First-principles data

At the r2SCAN level, a neutral vacant In site (site 8 of 8) in In<sub>4</sub>P<sub>3</sub>As [Pm] (vs. pure elements, 32 atoms/cell) shows an E<sub>f</sub> of 4.2 eV.
At the PET-OMat-S (machine-learned potential) level, Co<sub>6</sub>Pd(100) surface [I4/mmm] (5.1 Å thick layer) (remark: doubtful: the cells may differ in a second way, such as a distortion that only some of them made, so their differences needn't come from the stated change) shows an E<sub>surf</sub> of 2.2 J/m^2.
At the PBEsol level, BaGdO<sub>2</sub> [R-3m] (remark: without LO-TO splitting) shows an ω<sub>max</sub>(Γ) of 378 cm^-1.
At the HSE06 level, PbCd3S4 [Cm] shows an a-axis length of 15.10 angstrom, a cell length b of 4.258 angstrom, a unit cell dimension c of 6.970 angstrom, a density ρ of 5.273 g cm⁻³, a ⟨d<sub>NN</sub>⟩ of 2.564 angstrom and a conventional-cell β of 109.0 °.
At the r2SCAN+D3(BJ)-ATM level, Ca<sub>2</sub>LaBiO<sub>6</sub> [R-3] shows an E<sub>form</sub> of -2.6 eV/atom.
At the r2SCAN level, Cd<sub>4</sub>ZnS<sub>4</sub>Te [Imm2] shows a volume of 26 Å3/atom.
According to HSE12, SrO<sub>2</sub>(100) surface [Cmcm] (10.3 Å thick layer) has an ionization potential (IP) of 5.4 eV.
According to r2SCAN+SOC, NbMo(100) surface [P4/nmm] (9.0 Å thick layer) (remark: doubtful) has a density of states within about 0.2 eV of the Fermi energy of 0.870 states/eV per atom.
At the HSE06 level, Au<sub>3</sub>Sb<sub>2</sub>(10-11) surface [P-3m1] (9.5 Å thick layer) shows a computed electronic band gap of 0.0 eV.
According to r2SCAN, MgScS2 [R-3m] has an E<sub>form</sub> of -1.8 eV/atom.
At the r2SCAN+rVV10 level, Cs<sub>2</sub>NiBr<sub>5</sub>(100) surface [I4mm] (18.8 Å thick layer) shows a magnetic moment per atom of 0.1 μB/atom.
According to AM05, BaSnO<sub>3</sub>(11-20) surface [R-3] (8.5 Å thick layer) has an ionization potential (IP) of 4.9 eV. When BaSnO3 (Pm-3m) is measured, the ionisation energy is 7.01 eV.
According to r2SCAN, a Ni dopant on an Ag site in Hf<sub>2</sub>AgCu [P4mm] (1/8 substitution) has a density of states within about 0.4 eV of the Fermi energy of 0.506 states/eV per atom.
At the HSE06 level, O substituting for F (site 1 of 2) in NaCoF3 [Cmcm] (1 in 18) shows a computed largest E<sub>g</sub> near the Fermi energy of 2.214 eV, a computed occupied-unoccupied gap of 2.214 eV, a net μ<sub>spin</sub> per cell of 19 μ_B and a maximum spin magnetic moment on a single atom of 2.841 μ_B.
According to HSE06, a Sc dopant on a Ti site (next to 4 Bi and 8 Ti) in Ti<sub>7</sub>Bi [I4/mmm] (1/28 substitution) has a density of states within about 0.4 eV of the Fermi energy of 0.735 states/eV per atom.
According to rVV10, an In dopant on a Sn site in BaCrSn<sub>2</sub>F<sub>8</sub> [P-1] (1/6 substitution) has a net μ<sub>spin</sub> per cell of 11 μ_B and a maximum spin magnetic moment on a single atom of 3.039 μ_B.
At the mBEEF level, CaSnO<sub>3</sub>(110) surface [Cmcm] (12.0 Å thick layer) shows a computed electronic band gap of 2.2 eV. Measurements on bulk CaSnO3 (perovskite, Pnma) find an optical gap of 4.44 eV.
At the r2SCAN level, BaGeAs2 [I-42d] shows a bulk elastic modulus of 44 GPa.
At the r2SCAN level, Sr<sub>2</sub>CuO<sub>2</sub>ClI [I4mm] shows an E<sub>form</sub> of -2.2 eV/atom.
At the PBEsol level, a Pb dopant on a Ti site (site 2 of 2) in Th2S3-type Ti<sub>2</sub>O<sub>3</sub> (1/16 substitution) shows a substitutional energy of 7.8 eV.
At the LDA level, MgNi<sub>2</sub>Ga(110) surface [P4/mmm] (8.3 Å thick layer) shows an electron work function of 4.4 eV.
According to r2SCAN+D3(BJ), a neutral vacant S site (next to 1 Hf and 2 Zr) in HfZr<sub>3</sub>S<sub>4</sub>Se<sub>4</sub> [P3m1] (cell size N<sub>atoms</sub> = 36) has an average outward relaxation of the first-neighbor shell around the defect of 0.381 angstrom and a greatest distance moved by any host atom of 0.382 angstrom.
At the PBEsol level, RuPt<sub>5</sub> [P4/mmm] shows a bulk elastic modulus of 297 GPa.
At the PBEsol level, YIrSi<sub>3</sub>(100) surface [I4mm] (4.2 Å thick layer) shows an electron work function of 4.5 eV.
At the HISS+SOC level, Pb<sub>2</sub>CdSTe<sub>2</sub>(10-10) surface [P-3m1] (11.3 Å thick layer) shows a computed smallest valence-to-conduction band gap at the same k-point of 0.887 eV.
At the PBEsol level, a Sb dopant on a Sn site (site 1 of 4) in Au<sub>3</sub>CuSn<sub>4</sub> [P-3m1] (1/24 substitution) shows a substitutional energy of 0.3 eV.
At the HSE06 level, a neutral vacant Zr site (15-fold site) in Zr<sub>3</sub>AuC [Cmcm] (cell size N<sub>atoms</sub> = 30) shows a density of states within about 0.4 eV of the Fermi energy of 0.532 states/eV per atom.
According to LDA, a sheet of Bi<sub>2</sub>In<sub>2</sub>Sb<sub>2</sub>Te<sub>9</sub> [C2/m] (1-layer) has a CBM depth below vacuum of 5.0 eV.
At the optB88-vdW level, the (001) surface of Nb2Ru [I4/mmm] (4.8 Å film) (remark: doubtful: it includes the strain energy of another functional's geometry) shows an E<sub>surf</sub> of 3.1 J/m^2.
According to r2SCAN+D3(BJ), TiWCu [P4/nmm] has an E<sub>form</sub> of -0.1 eV/atom.
At the HSE06 level, a Li dopant on a Zn site (site 2 of 3) in Ca<sub>2</sub>Pt<sub>3</sub>PdZn<sub>4</sub> [P-4m2] (1/16 substitution) shows a density of states within about 0.4 eV of the Fermi energy of 0.252 states/eV per atom.
According to HSE06, the (001) surface of Ta5Sb4 [I4/m] (7.0 Å film) has a computed electronic band gap of 0.0 eV.